DFT results

| formula | space group | method | result |
|---|---|---|---|
| Rb3TiF8 | Cmcm | r²SCAN | average volume per atom 18.9 Å³/atom |
| CdIn4As4Se | R3m | r2SCAN+rVV10 | EFG Vzz (Cd) -7.81 ×10²¹ V/m²; EFG asymmetry (Cd) 0.00; EFG Vzz (Se) 9.18 ×10²¹ V/m²; EFG asymmetry (Se) 0.00 |
| π-yttrium borate | - | r2SCAN with spin–orbit coupling | valence-band spin-splitting energy 0.00 meV; linear spin-splitting coefficient for holes 0.00 eV Å; magnitude of the conduction-band spin splitting 0.00 meV; CB spin-splitting coefficient α 0.00 eV Å |
| Ho2Te5 | Cmcm | r2SCAN+rVV10 | interband part of Im ε(ω) at a photon energy of 3 eV 8.2; interband part of Im ε(ω) at a photon energy of 5 eV 11 |
| Rb2Ag2HgCl6 | R-3m | r2SCAN with spin–orbit coupling | valence-band spin-splitting energy 0.00 meV; linear spin-splitting coefficient for holes 0.00 eV Å; magnitude of the conduction-band spin splitting 0.00 meV; CB spin-splitting coefficient α 0.00 eV Å |
| Sc3BC3 | Cmcm | r²SCAN | free-carrier plasma frequency 1.94 eV; Fermi velocity vF (rms) 3.31 ×10⁵ m/s; product of resistivity and mean free path 48.0 ×10⁻¹⁶ Ω m²; ωp,min 1.92 eV; largest principal value of ωp 1.96 eV; best-axis ρλ 45.2 ×10⁻¹⁶ Ω m² |
| Ni5GeSb | P4/mmm | r²SCAN | width of the hyperbolic region 0.00 eV; ⟨ε2^inter⟩ (800–2500 nm) 46 |
| Y5Ru2Bi | I4/mcm | r²SCAN | interband part of Im ε(ω) at a photon energy of 3 eV 14; interband part of Im ε(ω) at a photon energy of 5 eV 7.3 |